First-principles data

formula	system	theory	remark	result
S substituting for Co at the coincidence interface of B20 CoSi(001) with O-terminated α-quartz SiO2(0001)	substituting for Co 1.2 Å from the interface plane, one solute atom per 1.54 nm², matched at 8:7 surface cells, rotated by 0°, SiO2 strained by 2.9% and 1.8%	DFT (r2SCAN)	not checked against measurements; an idealized interface, with no sites tried inside the SiO2; the partner has distorted; the host has moments that may be an artifact; the interface was relaxed in a higher electronic state; the solute relaxes over 1 Å off that site	ΔE_seg from a substitutional site in bulk CoSi (negative = attractive) -5.45 eV
Co substituting for Si at the coincidence interface of B20 CoSi(001) with TiN(001)	Si-site antisite (1.3 Å from the interface plane, one per 0.77 nm²), 4:9 commensurate cells, misorientation 0°, TiN strains -2.4% and -2.4%	DFT (r2SCAN)	not checked against measurements; an idealized interface, with no sites tried inside the TiN; the host has moments that may be an artifact; the interface was relaxed in a higher electronic state	ΔE_seg from a substitutional site in bulk CoSi (negative = attractive) -0.51 eV
Co substituting for Si at the coincidence interface of B20 CoSi(001) with bcc Ta(110)	one antisite atom per 1.15 nm², matched at 6:15 surface cells, rotated by 1°, Ta strained by 2.7% and -3.2%	DFT (r2SCAN)	not checked against measurements; an idealized interface, with no sites tried inside the Ta; a lower structure may exist; the host has moments that may be an artifact; the interface was relaxed in a higher electronic state	min E_seg vs. substitutional solute in bulk CoSi (E_seg < 0: segregation favored) -1.07 eV
Co substituting for Si at the coincidence interface of B20 CoSi(001) with Ru(0001)	substituting on the most compressed Si site, one antisite atom per 0.96 nm², matched at 5:15 surface cells, rotated by 11.6°, Ru strained by 2.5% and -1.4%	DFT (r2SCAN)	not checked against measurements; an idealized interface, with no sites tried inside the Ru; the host has moments that may be an artifact; the interface was relaxed in a higher electronic state	ΔE_seg from a substitutional site in bulk CoSi (negative = attractive) -0.27 eV